Computed values

Td-tantalum iridium telluride, atomically thin sheet, 2-layer / r2SCAN+D3(BJ) / electron work function: 4.52 eV
In3GaSe3S, Pb substituting for In (next to 1 In, 1 S and 2 Se) in a sheet, 8.33% Pb / vdW-DF-cx / electron work function: 5.03 eV
Cu₂MnSn (Ama2), (100) slab, slab thickness = 8.5 Å / DFT-PBEsol (remark: not the ground state) / electron work function: 4.50 eV
tungsten dinitride (WN₂) (P6̄m2), (112̄0) slab, slab thickness = 4.3 Å / DFT-PBEsol / electron work function: 3.80 eV
rocksalt hafnium carbide, (001) slab, slab thickness = 4.6 Å / vdW-DF2 (remark: doubtful) / electron work function: 3.00 eV [measured: HfC (Fm-3m): work function = 3.47 eV (298 K)]
CoIrSi₄ (R3̄m), (112̄0) slab, slab thickness = 7.7 Å / DFT-PBEsol / electron work function: 4.95 eV
platinum dibismuthide (PtBi₂) (I4/mmm), (100) slab, slab thickness = 6.8 Å / DFT-PBE / electron work function: 4.35 eV
NbWS4 (Cm), sheet, 2 layers / PBE+D3(BJ) / electron work function: 5.90 eV